Computed values

Task: estimate the r²SCAN result for Nb2 O13 Se4 [Pc, No. 7] (remark: signs depend on the cell's orientation).
Answer: e11 coefficient 0.03 C/m², e12 coefficient -0.17 C/m², e13 coefficient 0.44 C/m², e15 coefficient 0.38 C/m², e24 coefficient 0.07 C/m² and e26 coefficient 0.08 C/m²

Q: What does r²SCAN+U and HSE06 give for MnCr2SnO6 [R3] (remark: signs depend on the cell's orientation)?
A: The e11 coefficient is -0.18 C/m², the e14 coefficient is 0.08 C/m², the e15 coefficient is -0.16 C/m², the e22 coefficient is -0.22 C/m², the e31 coefficient is -0.08 C/m² and the e33 coefficient is 0.88 C/m².

Task: estimate the r²SCAN result for α-cristobalite GaPO₄ (remark: signs depend on the cell's orientation).
Answer: e14 coefficient -0.30 C/m², e25 coefficient -0.33 C/m² and e36 coefficient -0.07 C/m²

Task: estimate the r²SCAN and HSE06 result for Cu2 O7 P1 V1 [Cm, No. 8] (remark: signs depend on the cell's orientation).
Answer: e11 coefficient -0.11 C/m², e12 coefficient -0.20 C/m², e13 coefficient -0.16 C/m², e15 coefficient -0.11 C/m², e24 coefficient 0.01 C/m² and e26 coefficient -0.13 C/m²

Task: estimate the r²SCAN+rVV10 and r²SCAN result for Ag3 Nb1 S2 Te2 [Cmm2, No. 35] (remark: signs depend on the cell's orientation).
Answer: e15 coefficient 0.07 C/m², e24 coefficient -0.09 C/m², e31 coefficient -0.01 C/m², e32 coefficient -0.08 C/m² and e33 coefficient -0.03 C/m²

Task: estimate the r²SCAN result for TaMnCoGa [F-43m] (remark: signs depend on the cell's orientation).
Answer: e14 coefficient -0.52 C/m²

Q: What does r²SCAN give for Br1 P7 Sr2 [P2₁3, No. 198] (remark: signs depend on the cell's orientation)?
A: The e14 coefficient is 0.90 C/m².

Task: estimate the r²SCAN result for Be1 N4 Si2 Zn1 [I-4, No. 82] (remark: signs depend on the cell's orientation).
Answer: e14 coefficient 0.09 C/m², e15 coefficient 0.17 C/m², e31 coefficient 0.09 C/m² and e36 coefficient 0.09 C/m²

Q: What does r²SCAN give for Ge1 Ru1 S1 [Pmn2₁, No. 31] (remark: signs depend on the cell's orientation)?
A: The e15 coefficient is 0.16 C/m², the e24 coefficient is 0.48 C/m², the e31 coefficient is 0.42 C/m², the e32 coefficient is 0.51 C/m² and the e33 coefficient is 0.86 C/m².

Q: What does r²SCAN give for Ba2 Bi1 O4 [C2, No. 5] (remark: signs depend on the cell's orientation)?
A: The e14 coefficient is 0.07 C/m², the e16 coefficient is -0.06 C/m², the e21 coefficient is 0.01 C/m², the e22 coefficient is -0.20 C/m², the e23 coefficient is -0.01 C/m² and the e25 coefficient is -0.02 C/m².

Task: estimate the r²SCAN result for Al2 Cu2 S3 Te1 [C2, No. 5] (remark: signs depend on the cell's orientation).
Answer: e14 coefficient -0.01 C/m², e16 coefficient 0.06 C/m², e21 coefficient 0.09 C/m², e22 coefficient -0.06 C/m², e23 coefficient -0.09 C/m² and e25 coefficient -0.03 C/m²

Task: estimate the r²SCAN+rVV10 and r²SCAN result for SrSn3Se4 [Pm] (remark: signs depend on the cell's orientation).
Answer: e31 coefficient -0.36 C/m², e32 coefficient -0.34 C/m², e33 coefficient -0.77 C/m² and e35 coefficient 0.43 C/m²

Q: What does r²SCAN+rVV10 and r²SCAN give for Au2 S3 Sn1 [Cmc2₁, No. 36] (remark: signs depend on the cell's orientation)?
A: The e15 coefficient is -0.03 C/m², the e24 coefficient is -0.08 C/m², the e31 coefficient is 0.01 C/m², the e32 coefficient is -0.08 C/m² and the e33 coefficient is 0.15 C/m².

Task: estimate the r²SCAN result for B3 La1 O10 Sr4 [Cm, No. 8] (remark: signs depend on the cell's orientation).
Answer: e31 coefficient 0.21 C/m², e32 coefficient 0.39 C/m², e33 coefficient -0.13 C/m² and e35 coefficient -0.14 C/m²

Task: estimate the r²SCAN result for Mg1 O5 Ti2 [P2₁, No. 4] (remark: signs depend on the cell's orientation).
Answer: e14 coefficient 0.08 C/m², e16 coefficient -0.21 C/m², e21 coefficient 0.07 C/m², e22 coefficient -0.25 C/m², e23 coefficient -0.14 C/m² and e25 coefficient -0.10 C/m²

Task: estimate the r²SCAN result for TiPtSi [F-43m] (remark: signs depend on the cell's orientation).
Answer: e14 coefficient 0.30 C/m²

Task: estimate the r²SCAN result for Cu2Ga2SeS3 [C2] (remark: signs depend on the cell's orientation).
Answer: e34 coefficient 0.06 C/m² and e36 coefficient 0.01 C/m²

Task: estimate the r²SCAN+rVV10 and r²SCAN result for As1 Ga3 Se1 Te2 [Cm, No. 8] (remark: signs depend on the cell's orientation).
Answer: e11 coefficient 0.17 C/m², e12 coefficient 0.11 C/m², e13 coefficient 0.00 C/m², e15 coefficient 0.15 C/m², e24 coefficient 0.14 C/m² and e26 coefficient 0.09 C/m²

Task: estimate the r²SCAN result for O6 Sc2 Te1 [P321, No. 150] (remark: signs depend on the cell's orientation).
Answer: e11 coefficient 0.17 C/m² and e14 coefficient 0.02 C/m²

Task: estimate the r²SCAN+U and HSE06 result for Ca1 Mn1 O8 Se2 [I-4m2, No. 119] (remark: signs depend on the cell's orientation).
Answer: e15 coefficient 0.41 C/m² and e31 coefficient 0.05 C/m²

Q: What does r²SCAN+rVV10 and r²SCAN give for Bi1 In3 S4 [Cc, No. 9] (remark: signs depend on the cell's orientation)?
A: The e31 coefficient is -0.17 C/m², the e32 coefficient is -0.45 C/m², the e33 coefficient is -0.67 C/m² and the e35 coefficient is -0.03 C/m².

Q: What does r²SCAN+rVV10 and r²SCAN give for As2 S5 [Fdd2, No. 43] (remark: signs depend on the cell's orientation)?
A: The e15 coefficient is -0.15 C/m², the e24 coefficient is 0.15 C/m², the e31 coefficient is -0.17 C/m², the e32 coefficient is -0.01 C/m² and the e33 coefficient is 0.03 C/m².

Q: What does r²SCAN+U+rVV10 and HSE06 give for F7 O1 V2 [Cm, No. 8] (remark: signs depend on the cell's orientation)?
A: The e11 coefficient is -0.33 C/m², the e12 coefficient is 0.02 C/m², the e13 coefficient is -0.33 C/m², the e15 coefficient is 0.46 C/m², the e24 coefficient is 0.02 C/m² and the e26 coefficient is 0.01 C/m².

Task: estimate the r²SCAN+rVV10 and r²SCAN result for Hg3 Mg1 Te4 [P-43m, No. 215] (remark: signs depend on the cell's orientation).
Answer: e14 coefficient 0.10 C/m²